compound	space group	system	functional	remark	result	experiment
tetragonal Mn2CaN2	#139	-	r2SCAN	-	net magnetic moment μ 0.0 μB/atom	-
monoclinic VHf2N3	#12	-	r2SCAN	-	modulus of rigidity 176 GPa; Young's modulus (Y) 429 GPa	-
tetragonal NiSi5P4	#82	-	r2SCAN+rVV10	-	calculated density 3.02 g/cm³; atomisation energy per atom 4.55 eV/atom	-
tetragonal Be2RaSeBr4	#113	-	r2SCAN+rVV10	-	enthalpy of formation -1.5 eV/atom	-
orthorhombic Co4MgY3	#25	-	r2SCAN	-	net magnetic moment μ 0.7 μB/atom	-
trigonal manganese bromide (MnBr2)	#162	transition: Curie	r2SCAN+U+rVV10 fit to orders	-	paramagnetic Curie temperature θp by total-energy mapping of magnetic orders -126 K; spin-wave bandwidth from exchange constants fitted to magnetic orderings 19 meV; spin-wave stiffness D from energy mapping 131 meV Å²	MnBr2 (P-3m1): Curie-Weiss temperature = -2 K (fit 70-180 K)
triclinic CsHPO3	#2	-	r2SCAN+rVV10	-	calculated density 3.27 g/cm³; formation energy ΔEcp relative to the most competing phases 53 meV per atom; atomisation energy per atom 4.56 eV/atom	-
Sr2AlSbO6	R-3	-	r2SCAN	-	net magnetic moment μ 0.0 μB/atom	-
monoclinic PrCs3S3	#12	-	HSE06	4f levels left out	calculated bandgap 3.2 eV	-
cubic VInF3	#221	element: V	r2SCAN+U+V (U and V by linear response)	-	largest magnetic moment on any atom calculated with r2SCAN+U+V 2.32 Bohr magnetons	-
hexagonal AuLuP	#194	-	r2SCAN	-	net magnetic moment μ 0.0 μB/atom	-
NdIr4B4	P42/n	-	PBE	-	calculated density 13.47 g/cm³; formation energy ΔEcp relative to the most competing phases -58 meV per atom; D(EF) 0.29 per eV per atom	-